First-principles data

r²SCAN gives C on In's site at the P core of the 30° Shockley partial in InP in F-43m (Burgers vector 1/6⟨112⟩, line along ⟨110⟩, glide plane (111), core structure: glide set, with its core atoms paired along the line, one defect per 16.7 Å of line) a shortest interatomic distance from C in the bulk crystal (charge state +1) of 1.99 Å and a Löwdin atomic charge on C in the bulk (q = +1) of -0.42 e.
RPBE gives C interstitial at a basal ⟨a⟩ edge dislocation in Co in P6_3/mmc, No. 194 (Burgers vector 1/3⟨11-20⟩, line along ⟨1-100⟩, glide plane (0001), one defect per 8.7 Å of line) a distance between C and its closest neighboring atom at the core of 1.86 Å, a Löwdin Q(C), core site of -0.99 e, a Hirshfeld magnetic moment of C at the dislocation core of 0.08 μ_B, a separation between the most favourable binding site and the centre of the dislocation core of 3.7 Å and an excess Voronoi volume of its most stable site in the clean dislocation core of 5.1 %.